Calculations on a Si dangling bond (backed by two C and one N) with Al substituted for the Si, near the interface of nitrided SiO2 on 4H-SiC(11-20) (0.7 Å into the 4H-SiC from interface 2) with DFT-HSE06 (remark: one site in one model; one charge is only metastable; this method missed its lab check) yield a (+1/0) charge transition level above the VBM of 4H-SiC of -1.59 eV and a (0/-1) charge transition level above the VBM of 4H-SiC of 3.23 eV.